At the DFT (r2SCAN) level, a single interstitial Fe atom in a-Si3N4 (in the +2 charge state, mean over the most stable site of each cell) (remark: this method missed its lab check; a learned potential made the glass; the guest binds to a flaw of the glass in some cells) shows a distance from Fe to its nearest atom of 1.98 Å.
According to DFT (r2SCAN), Fe on Si's site at the C core of the basal 90° Shockley partial in SiC in No. 186 (4H polytype, Burgers vector 1/3⟨1-100⟩, line along ⟨11-20⟩, glide plane (0001), core structure: glide set, with the double-period reconstruction, one defect per 12.3 Å of line) has a distance from Fe to its nearest atom (at the core, charge 0) of 1.92 Å, a Löwdin charge of Fe (at the core, charge 0) of 1.30 e, a Hirshfeld moment of Fe (at the core, charge 0) of 3.22 μB, a distance of its best site from the core's centre (charge 0) of 0.7 Å and an excess Voronoi volume of its best site in the clean core (charge 0) of 5.9 %.
At the DFT (r2SCAN) level, Fe on Ge's site at the 90° Shockley partial in Ge in No. 227 (Burgers vector 1/6⟨112⟩, line along ⟨110⟩, glide plane (111), core structure: glide set, with the double-period reconstruction, one defect per 16.1 Å of line) shows a distance from Fe to its nearest atom (at the core, charge -1) of 2.29 Å, a Löwdin charge of Fe (at the core, charge -1) of 0.83 e, a Hirshfeld moment of Fe (at the core, charge -1) of 2.81 μB, a distance of its best site from the core's centre (charge -1) of 0.4 Å and an excess Voronoi volume of its best site in the clean core (charge -1) of 2.6 %.